Within r2SCAN+rVV10, the etch step *GeF2 + *O + HF(g) + H2O(g) → *GeF2-F + *O-H + H2O(g) (HF splitting its H-F bond over GeF2 and O, with H2O as the proton's relay) on GeO2(110) (rutile) with a fluorinated surface of 5.6 terminal and 5.6 bridging F per square nanometre (initial Ge coordination: O at 1.84, O at 1.84, O at 1.86, O at 1.86, F at 1.92, F at 1.92 Å, lateral cell area 1.07 nm²) (remark: other bonds change too; sensitive to the slab's thickness; the saddle covers only part of the step) is found to have a change in outward dipole moment per cell from the initial surface to the transition state of 0.31 e Å.

Within r2SCAN+rVV10, the etch step (*O)(*Si)(*SiCl)SiCl + HCl(g) → (*O)(*Si)SiCl2 + *SiHCl (HCl breaking the Si-Si dimer bond; O inserted in one of its back bonds) on Cl-terminated Si(100)-(2×1) (one Cl per dimer atom) (supercell cross-section 1.18 nm²) is found to have an outward surface dipole change per cell from before to after the step, with any gas-phase product removed of 0.02 e Å.

Within r2SCAN+rVV10, the etch step (*Ge)SiH2F + HF(g) + H2O(g) → *GeH + H2O(g) + SiH2F2(g) (HF breaking the last Si-Ge back bond, with H2O as the proton's relay) on slab of Ge(111) whose top-layer atoms are each capped with one H (supercell cross-section 1.25 nm²) is found to have an outward surface dipole change per cell from before to after the step, with any gas-phase product removed of 0.07 e Å.

Within r2SCAN+rVV10, the etch step (*Ge)(*Si)(*SiH)GeH + H(g) → (*Ge)(*Si)GeH2 + *SiH• (H• breaking the Ge-Si dimer bond, from the Ge side) on (2×1) Si0.5Ge0.5(100) with one hydrogen atom chemisorbed on each atom of the surface dimers (at a site with one Ge that starts bonded to H at 1.54, Si at 2.40, Si at 2.46 and Ge at 2.44 Å, whose 2.46 Å bond breaks, 1.22 nm² cell) (remark: one random arrangement of the alloy) is found to have a change in outward dipole moment per cell from the initial surface to the adsorbed products of 0.00 e Å.

The etch step (*N)SiF3 + HF(g) → *NH + SiF4(g) (HF breaking the last Si-N back bond; once the site has reacted with 2 HF) on β-Si3N4(0001) (F: 6.0 nm⁻², NH: 6.0 nm⁻²) (supercell cross-section 1.50 nm²) was studied in r2SCAN+rVV10, where its outward surface dipole change per cell from before to after the step, with any gas-phase product removed equals 0.25 e Å.

The etch step *GaBr + HBr(g) → *GaBr-Br + H (on 1 As), where Br is shared with Ga (HBr splitting its H-Br bond; once the site has reacted with 1 HBr) on bare (110) surface of In0.5Ga0.5As (supercell cross-section 1.46 nm²) was studied in r2SCAN+rVV10 (remark: the alloy is an ordered stand-in), where its change in outward dipole moment per cell from the initial surface to the adsorbed products equals -0.01 e Å.

Within r2SCAN+rVV10, the etch step (*O)SiF3 + HF(g) + NH3(g) → *OH + NH3(g) + SiF4(g) (HF breaking the last Si-O back bond, with NH3 as the proton's relay; once the site has reacted with 2 HF) on amorphous SiO2 with a free OH density of 1.4 nm⁻² (at the silicon atom originally bound to fluorine at 1.56, 1.57 and 1.58 Å and to oxygen at 1.59 Å, with the 1.59 Å bond being cleaved, 1.45 nm² slab model) (remark: one patch of a glass that a learned potential made; one site of one small amorphous model; the surface is metastable, as it has a lower form) is found to have an outward surface dipole change per cell from before to after the step, with any gas-phase product removed of 0.28 e Å.

Within r2SCAN+rVV10, the etch step F2(g) → 2 F (together on 1 Se) (F2 breaking its F-F bond) on monolayer MoSe2 (supercell cross-section 1.51 nm²) is found to have a change in outward dipole moment per cell from the initial surface to the adsorbed products of -0.32 e Å.

The reaction O-H* + YCp3 → O-Y(C5H5)2* + CpH (first ligand exchange) on hydroxylated α-Al2O3(0001) surface with 15.3 nm⁻² of bridging OH (slab area 1.37 nm² per cell) was studied in r2SCAN+rVV10, where its outward dipole moment change Δμ per cell after the reaction step, relative to the surface before it, excluding any gas-phase product equals -1.10 e Å.

The reaction InMe3 → InMe2* + Me* (dissociative adsorption) on bare monoclinic HfO2(-111) (1.31 nm² cell) was studied in r2SCAN+rVV10 (remark: the saddle may be that of another motion), where its change in outward dipole moment per cell from the initial surface to the transition state equals 0.30 e Å.

The etch step (*As)2(*AsBr)GaBr → the surface without it + GaBr(g) (GaBr leaving; once the site has reacted with 1 Br2) on bare (110) surface of GaAs (supercell cross-section 1.35 nm²) was studied in r2SCAN+rVV10, where its outward surface dipole change per cell from before to after the step, with any gas-phase product removed equals 0.23 e Å.

Within r2SCAN+rVV10, the reaction C2H5* + H* → C2H6(g) (recombinative desorption) at two bonded surface atoms (Al-C2H5 and N-H) on otherwise adsorbate-free AlN(11-20) (slab area 1.07 nm² per cell) is found to have a change in outward dipole moment per cell from the initial surface to the transition state of 0.12 e Å and an outward dipole moment change Δμ per cell after the reaction step, relative to the surface before it, excluding any gas-phase product of 0.09 e Å.

Within r2SCAN+rVV10, the etch step (*C)2(*CH)CH + H2O(g) → (*C)2CH(OH) + *CH2 (H2O breaking the C-C dimer bond) on H-terminated diamond(100)-(2×1), one H per dimer atom (supercell cross-section 1.01 nm²) (remark: the saddle may be that of another motion) is found to have a change in outward dipole moment per cell from the initial surface to the transition state of -0.63 e Å.

Within r2SCAN+rVV10, a neutral Sb atom on Si's site in hydrogen-terminated Si(001)-2×1 surface (slab area 2.36 nm² per cell) (remark: a state is metallic, and so sensitive to the k-mesh) is found to have a change in the cell's outward dipole (with Sb in the top atomic layer, from the slab with Sb in the ninth atomic layer) of 0.62 e Å, a change in the cell's outward dipole (with Sb in the third atomic layer (between the dimer rows), from the slab with Sb in the ninth atomic layer) of 0.38 e Å, a change in the cell's outward dipole (with Sb in the third atomic layer (under a dimer row), from the slab with Sb in the ninth atomic layer) of 0.38 e Å, a change in the cell's outward dipole (with Sb in the fourth atomic layer (between the dimer rows), from the slab with Sb in the ninth atomic layer) of 0.40 e Å, a change in the cell's outward dipole (with Sb in the fourth atomic layer (under a dimer row), from the slab with Sb in the ninth atomic layer) of 0.39 e Å and a change in the cell's outward dipole (with Sb in the sixth atomic layer, from the slab with Sb in the ninth atomic layer) of 0.22 e Å.

Within r2SCAN+rVV10, the reaction As4(g) → As4* (adsorption of a growth species) on clean AlAs(001) with the β form of the centred (4×4) reconstruction (slab area 1.28 nm² per cell) is found to have a change in the cell's outward dipole (with the molecule adsorbed, from the slab before adsorption) of 0.01 e Å.

The etch step *SbH + HCl(g) → Cl (on 1 Ga) + *SbH-H (HCl splitting its H-Cl bond; once the site has reacted with 1 HCl) on bare (110) surface of GaSb (supercell cross-section 1.58 nm²) was studied in r2SCAN+rVV10, where its change in outward dipole moment per cell from the initial surface to the transition state equals -0.11 e Å and its change in outward dipole moment per cell from the initial surface to the adsorbed products equals -0.16 e Å.